Cu₆NaSe₄ (R3̄m)
functional: r2SCAN
copper 3d density of states at the Fermi energy per eV per copper atom: 0.29
selenium 4p density of states at the Fermi energy per eV per selenium atom: 0.46

Ni₃Ti₄Sc₂N₃ (C2/c)
functional: r2SCAN
scandium 3d density of states at the Fermi energy per eV per scandium atom: 0.53
titanium 3d density of states at the Fermi energy per eV per titanium atom: 0.72
nickel 3d density of states at the Fermi energy per eV per nickel atom: 0.63
nitrogen 2p density of states at the Fermi energy per eV per nitrogen atom: 0.078

Sr₂Ba₁₃ (P1̄)
functional: r2SCAN
barium 5d density of states at the Fermi energy per eV per barium atom: 0.86
strontium 4d density of states at the Fermi energy per eV per strontium atom: 0.66

Zn₈HfSc₂ (C2/m)
functional: r2SCAN
scandium 3d density of states at the Fermi energy per eV per scandium atom: 0.81
hafnium 5d density of states at the Fermi energy per eV per hafnium atom: 1.52
zinc 3d density of states at the Fermi energy per eV per zinc atom: 0.013

RuAg₂KBr₈ (P1̄)
functional: r2SCAN+rVV10
silver 4d density of states at the Fermi energy per eV per silver atom: 0.63
ruthenium 4d density of states at the Fermi energy per eV per ruthenium atom: 0.61
bromine 4p density of states at the Fermi energy per eV per bromine atom: 0.47

CrW₄Ta (P4/mmm)
functional: r2SCAN
tantalum 5d density of states at the Fermi energy per eV per tantalum atom: 0.25
tungsten 5d density of states at the Fermi energy per eV per tungsten atom: 0.30
chromium 3d density of states at the Fermi energy per eV per chromium atom: 0.62

Mo₂NbTi (Fm3̄m)
functional: r2SCAN
titanium 3d density of states at the Fermi energy per eV per titanium atom: 1.10
niobium 4d density of states at the Fermi energy per eV per niobium atom: 0.55
molybdenum 4d density of states at the Fermi energy per eV per molybdenum atom: 1.13

BiSn (Imm2)
functional: r2SCAN+rVV10
tin 5s density of states at the Fermi energy per eV per tin atom: 0.11
tin 5p density of states at the Fermi energy per eV per tin atom: 0.39
bismuth 6s density of states at the Fermi energy per eV per bismuth atom: 0.044
bismuth 6p density of states at the Fermi energy per eV per bismuth atom: 0.49

Al₂Sr₃Ge₄ (C2/m)
functional: r2SCAN
strontium 4d density of states at the Fermi energy per eV per strontium atom: 0.42
aluminum 3p density of states at the Fermi energy per eV per aluminum atom: 0.32
germanium 4s density of states at the Fermi energy per eV per germanium atom: 0.10
germanium 4p density of states at the Fermi energy per eV per germanium atom: 0.22

BaSrRu2Ge2 (P4mm)
functional: r2SCAN
barium 5d density of states at the Fermi energy per eV per barium atom: 0.55
strontium 4d density of states at the Fermi energy per eV per strontium atom: 0.23
ruthenium 4d density of states at the Fermi energy per eV per ruthenium atom: 0.40
germanium 4s density of states at the Fermi energy per eV per germanium atom: 0.015
germanium 4p density of states at the Fermi energy per eV per germanium atom: 0.19

ErPtGa (Pnma)
functional: r2SCAN
erbium 5d density of states at the Fermi energy per eV per erbium atom: 0.51
platinum 5d density of states at the Fermi energy per eV per platinum atom: 0.20
gallium 4s density of states at the Fermi energy per eV per gallium atom: 0.042
gallium 4p density of states at the Fermi energy per eV per gallium atom: 0.49

PtNiP (P2₁/m)
functional: r2SCAN
nickel 3d density of states at the Fermi energy per eV per nickel atom: 0.43
platinum 5d density of states at the Fermi energy per eV per platinum atom: 0.17
phosphorus 3p density of states at the Fermi energy per eV per phosphorus atom: 0.25

AgSr₂Ba₆ (P6̄m2)
functional: r2SCAN
barium 5d density of states at the Fermi energy per eV per barium atom: 0.73
strontium 4d density of states at the Fermi energy per eV per strontium atom: 0.65
silver 4d density of states at the Fermi energy per eV per silver atom: 0.012

ScB₁₂ (Fm3̄m)
functional: r2SCAN
scandium 3d density of states at the Fermi energy per eV per scandium atom: 0.31
boron 2p density of states at the Fermi energy per eV per boron atom: 0.056

Al₈Ga₂Pd (C2/m)
functional: r2SCAN
palladium 4d density of states at the Fermi energy per eV per palladium atom: 0.21
gallium 4s density of states at the Fermi energy per eV per gallium atom: 0.094
gallium 4p density of states at the Fermi energy per eV per gallium atom: 0.25
aluminum 3p density of states at the Fermi energy per eV per aluminum atom: 0.22

Ca2PdAuAs2 (P-6m2)
functional: r2SCAN
calcium 3d density of states at the Fermi energy per eV per calcium atom: 0.099
palladium 4d density of states at the Fermi energy per eV per palladium atom: 0.28
gold 5d density of states at the Fermi energy per eV per gold atom: 0.067
arsenic 4s density of states at the Fermi energy per eV per arsenic atom: 0.016
arsenic 4p density of states at the Fermi energy per eV per arsenic atom: 0.30

BiPtDy (F4̄3m)
functional: r2SCAN
dysprosium 5d density of states at the Fermi energy per eV per dysprosium atom: 0.026
platinum 5d density of states at the Fermi energy per eV per platinum atom: 0.001
bismuth 6s density of states at the Fermi energy per eV per bismuth atom: 0.001
bismuth 6p density of states at the Fermi energy per eV per bismuth atom: 0.007

Al₃MnSr (Pm3̄m)
functional: r2SCAN
strontium 4d density of states at the Fermi energy per eV per strontium atom: 0.13
manganese 3d density of states at the Fermi energy per eV per manganese atom: 0.072
aluminum 3p density of states at the Fermi energy per eV per aluminum atom: 0.071

La3ZnO (Cmcm)
functional: r2SCAN+rVV10
lanthanum 5d density of states at the Fermi energy per eV per lanthanum atom: 0.83
lanthanum 4f density of states at the Fermi energy per eV per lanthanum atom: 0.092
zinc 3d density of states at the Fermi energy per eV per zinc atom: 0.012
oxygen 2p density of states at the Fermi energy per eV per oxygen atom: 0.038

Ir₂Y₆Ge (Immm)
functional: r2SCAN
yttrium 4d density of states at the Fermi energy per eV per yttrium atom: 0.55
iridium 5d density of states at the Fermi energy per eV per iridium atom: 0.16
germanium 4s density of states at the Fermi energy per eV per germanium atom: 0.030
germanium 4p density of states at the Fermi energy per eV per germanium atom: 0.10

Zn₂Pd₃Fe (P4/mmm)
functional: r2SCAN
iron 3d density of states at the Fermi energy per eV per iron atom: 1.33
palladium 4d density of states at the Fermi energy per eV per palladium atom: 0.18
zinc 3d density of states at the Fermi energy per eV per zinc atom: 0.007

PtNdSb (P6₃mc)
functional: r2SCAN
neodymium 5d density of states at the Fermi energy per eV per neodymium atom: 0.44
platinum 5d density of states at the Fermi energy per eV per platinum atom: 0.082
antimony 5s density of states at the Fermi energy per eV per antimony atom: 0.011
antimony 5p density of states at the Fermi energy per eV per antimony atom: 0.097

NbCo2B2 (P21/m)
functional: r2SCAN
niobium 4d density of states at the Fermi energy per eV per niobium atom: 0.58
cobalt 3d density of states at the Fermi energy per eV per cobalt atom: 0.57
boron 2p density of states at the Fermi energy per eV per boron atom: 0.16

TmIr (Pm-3m)
functional: r2SCAN
thulium 5d density of states at the Fermi energy per eV per thulium atom: 0.13
iridium 5d density of states at the Fermi energy per eV per iridium atom: 0.44

Ti2AuIn (Pmmn)
functional: r2SCAN
titanium 3d density of states at the Fermi energy per eV per titanium atom: 0.66
gold 5d density of states at the Fermi energy per eV per gold atom: 0.097
indium 5s density of states at the Fermi energy per eV per indium atom: 0.013
indium 5p density of states at the Fermi energy per eV per indium atom: 0.20

Au₃Sr₇ (P6₃mc)
functional: r2SCAN
strontium 4d density of states at the Fermi energy per eV per strontium atom: 0.70
gold 5d density of states at the Fermi energy per eV per gold atom: 0.037

NaNiC₂O₆ (R3̄)
functional: r2SCAN+U
nickel 3d density of states at the Fermi energy per eV per nickel atom: 0.20
carbon 2p density of states at the Fermi energy per eV per carbon atom: 0.002
oxygen 2p density of states at the Fermi energy per eV per oxygen atom: 0.24

CaPt3P (P4/nmm)
functional: r2SCAN
calcium 3d density of states at the Fermi energy per eV per calcium atom: 0.10
platinum 5d density of states at the Fermi energy per eV per platinum atom: 0.44
phosphorus 3p density of states at the Fermi energy per eV per phosphorus atom: 0.54

CoTaTi₄ (Cmmm)
functional: r2SCAN
titanium 3d density of states at the Fermi energy per eV per titanium atom: 1.00
tantalum 5d density of states at the Fermi energy per eV per tantalum atom: 0.94
cobalt 3d density of states at the Fermi energy per eV per cobalt atom: 0.28

IrY₃ (Pnma)
functional: r2SCAN
yttrium 4d density of states at the Fermi energy per eV per yttrium atom: 1.03
iridium 5d density of states at the Fermi energy per eV per iridium atom: 0.25

TiV2Fe (Immm)
functional: r2SCAN
titanium 3d density of states at the Fermi energy per eV per titanium atom: 0.38
vanadium 3d density of states at the Fermi energy per eV per vanadium atom: 0.56
iron 3d density of states at the Fermi energy per eV per iron atom: 0.24

MoV₃B₄ (Pmm2)
functional: r2SCAN
vanadium 3d density of states at the Fermi energy per eV per vanadium atom: 0.74
molybdenum 4d density of states at the Fermi energy per eV per molybdenum atom: 0.53
boron 2p density of states at the Fermi energy per eV per boron atom: 0.055